* Co2P2Y (I4/mmm, #139): PBEsol+DMFT maximum PM-phase persistent d-shell moment 0.363 μB, maximum instantaneous local moment of a d shell 1.382 μB, quasiparticle mass enhancement factor m*/m_b 1.674
* Al9NbTa2 (Fmmm, #69): PBEsol+DMFT maximum PM-phase persistent d-shell moment 0.053 μB, maximum instantaneous local moment of a d shell 1.696 μB, quasiparticle mass enhancement factor m*/m_b 1.026
* Heusler AlCo2Ti (Fm-3m, #225), +1.2% biaxial strain parallel to (001): PBEsol+DMFT maximum PM-phase persistent d-shell moment 0.364 μB, maximum instantaneous local moment of a d shell 1.582 μB, quasiparticle mass enhancement factor m*/m_b 1.698
* Sr2RuH6 (Fm-3m), +1% biaxial strain in the (001) plane: PBEsol+DMFT maximum PM-phase persistent d-shell moment 0.000 μB, maximum instantaneous local moment of a d shell 1.188 μB
* BNiRh2Sc (P4/mmm, #123), -3% biaxial strain parallel to (110): PBEsol+DMFT maximum PM-phase persistent d-shell moment 0.020 μB, maximum instantaneous local moment of a d shell 1.186 μB
* Co2NbZn (Fm-3m, #225): PBEsol+DMFT maximum PM-phase persistent d-shell moment 0.379 μB, maximum instantaneous local moment of a d shell 1.733 μB, quasiparticle mass enhancement factor m*/m_b 1.662
* PtRh2Sc (P4/mmm, #123): PBEsol+DMFT maximum PM-phase persistent d-shell moment 0.096 μB, maximum instantaneous local moment of a d shell 1.231 μB, quasiparticle mass enhancement factor m*/m_b 1.109
* CoSi2 (I4/mcm): PBEsol+DMFT maximum PM-phase persistent d-shell moment 0.069 μB, maximum instantaneous local moment of a d shell 1.320 μB, quasiparticle mass enhancement factor m*/m_b 1.153
* Pd2AuCu (P4/mmm): PBEsol+DMFT maximum PM-phase persistent d-shell moment 0.043 μB, maximum instantaneous local moment of a d shell 0.620 μB, quasiparticle mass enhancement factor m*/m_b 1.055
* AgBiIn2NiSb (C2, #5), P = 8 GPa: PBEsol+DMFT maximum PM-phase persistent d-shell moment 0.032 μB, maximum instantaneous local moment of a d shell 0.948 μB, quasiparticle mass enhancement factor m*/m_b 1.099
* F6Li2MoNa (R-3, #148), under uniaxial strain of -3% in the [0001] direction: PBEsol+DMFT maximum PM-phase persistent d-shell moment 2.874 μB, maximum instantaneous local moment of a d shell 2.966 μB
* InNTi2 (R-3m, #166), same cell size and shape as Hf2InN: PBEsol+DMFT maximum PM-phase persistent d-shell moment 0.166 μB, maximum instantaneous local moment of a d shell 1.568 μB, quasiparticle mass enhancement factor m*/m_b 1.255